| compound | symmetry | case | method | remark | result |
|---|---|---|---|---|---|
| the gas-phase dissociation SnCl3(NHMe) → SnCl2(NHMe) + Cl | - | - | B2GP-PLYP-D3(BJ)//ωB97X-D3(BJ) | not checked against measurements | bond dissociation energy at 0 K 3.47 eV |
| the reactant complex of the gas-phase reaction MoH2Cp2 + SiCl(OSiH3)3 → MoH2CpCl + Si(OSiH3)3(cyclo[CHCHCHCHCH]) | - | singlet; second reactant: a molecular model of a chloride; surface modeled: silica | ωB97M-V//ωB97X-D3(BJ) | not checked against measurements | enthalpy at 298 K relative to the separated reactants -34.6 kJ/mol |
| gaseous MgH(OiPr) | - | name: hydrido(isopropoxo)magnesium | PBE0-D3(BJ)//ωB97X-D3(BJ) | not checked against measurements | vertical ionization energy 9.13 eV; adiabatic ionization energy 8.66 eV; adiabatic electron affinity 0.37 eV; anion vertical detachment energy 0.93 eV |
| amorphous Al2O3 with 7.2 OH per nm² | - | Br atom (bonded to Si; Br-Si 2.40 Å; one of 2 alike) of intact adsorbed SiBr4, coverage 0.90 per nm² | PBEsol ΔSCF on r²SCAN+rVV10 geometries | not checked against measurements; one small patch, and a learned potential made the glass; the surface is metastable, as it has a lower form; at best metastable, as a reacted form is lower | core-level Br 3d5/2 binding-energy shift (relative to Br bonded to Si in gaseous SiBr4) -2.64 eV |
| gaseous RhS2 | - | name: rhodium disulfide | binary-encounter-Bethe (BEB) theory on Hartree-Fock orbitals with an ωB97M-V threshold | not checked against measurements; its ionization threshold is unsure; Hartree-Fock's electronic state may differ from DFT's; a ground state's spin is unsure; a species has a lower, rearranged form | electron-impact ionization rate coefficient (Maxwellian electrons, kT = 2 eV) 4.8e-16 m³/s; electron-impact ionization rate coefficient (Maxwellian electrons, kT = 3 eV) 3.5e-15 m³/s; electron-impact ionization rate coefficient (Maxwellian electrons, kT = 5 eV) 2e-14 m³/s; electron-impact ionization rate coefficient (Maxwellian electrons, kT = 10 eV) 9.2e-14 m³/s |
| OH-terminated amorphous HfO2 (6.7 OH nm⁻²) | - | reaction Hf(NMe2)4 → HfC8H24N4(H)* (in which the surface's O-H bond parts, with what it took from the surface in brackets; Hf(NMe2)4 = tetrakis(dimethylamido)hafnium) at a full inhibitor layer of methoxytrimethylsilane (bound by SiMe3(OMe) + H* → SiC3H9* + CH4O; 2.5 per nm²), 1.19 nm² periodic slab model | optB88-vdW//r²SCAN+rVV10 | not checked against measurements; an unconfirmed saddle; one patch of a glass that a learned potential made | transition-state energy (relative to the separated reactants) -0.79 eV; activation barrier (from the adsorbed state) 0.38 eV; shift of the transition-state energy by the inhibitor (inhibited less uninhibited surface, each at its best site) 1.49 eV |
| gas-phase reaction ZrF4(py) → ZrF4 + pyridine | - | py: pyridine | a collision-limit estimate on ωB97M-V//PBE0-D3(BJ) | not checked against measurements | log10 of an upper bound on the high-pressure rate constant in s⁻¹ (200 °C) 6.3; log10 of an upper bound on the high-pressure rate constant in s⁻¹ (300 °C) 8.3; log10 of an upper bound on the high-pressure rate constant in s⁻¹ (400 °C) 9.7 |
| cyclo[C(CH2CH3)(O)CHCHCHCHCH] adsorbed on Mo(321) | - | - | rev-vdW-DF2 | - | net Bader charge on the adsorbate -1.55 e; work function change on adsorption (one adsorbate per 1.11 nm²) -0.57 eV; highest harmonic wavenumber of the adsorbate 3044 cm-1 |
| clean (0001) facet of Ru | - | reaction ethanedithiol → C2H5S2* + H* (by C-H scission; ethanedithiol = 1,2-ethanedithiol), 1.01 nm² periodic slab model | r²SCAN+rVV10 | - | C-H distance at the transition state (a bond that the reaction breaks) 1.43 Å; lower bound on the transition state's imaginary frequency 915 cm-1 |
| Cu | Fm-3m | solute Pb on the (100) surface, unreconstructed, with the step along [011], on the vicinal (9 -1 1) surface with terraces 11.4 Å wide, one Pb per 7.6 Å of step, relative to Pb in place of a top-layer Cu atom in the terrace's middle | DFT (PBEsol) | not checked against measurements | site energy (in place of a step-edge Cu atom) -0.09 eV; site energy (in place of a top-layer Cu atom at the step's foot) 0.60 eV; site energy (attached to the step as an adatom, with the extra Cu atom at the bulk's energy) 0.00 eV; site energy (as an adatom on the terrace, with the extra Cu atom at the bulk's energy) 0.36 eV |
| monoclinic (P21/c) Hf0.5Zr0.5O2 with Ce on 12.5% of the cation sites | - | clamped to the polar phase's (001) plane at -2% biaxial strain, in its own lowest orientation, one quasi-random Hf14Zr14Ce4O64 cell | DFT (PBEsol) | not checked against measurements; the monoclinic phase is strongly distorted | shortest edge of the pseudocubic cell 4.985 Å; middle edge of the pseudocubic cell 5.171 Å; longest edge of the pseudocubic cell 5.444 Å |
| uncovered (111) face of iridium | - | C atom (bonded to F, and to 3 Ir of the surface) of intact adsorbed CF, surface coverage 0.98 nm⁻² | r²SCAN ΔSCF on r²SCAN+rVV10 geometries | its lab check passed, but had no case like this | core-level C 1s binding energy (from the Fermi level, calibrated to one measured line) 285.66 eV |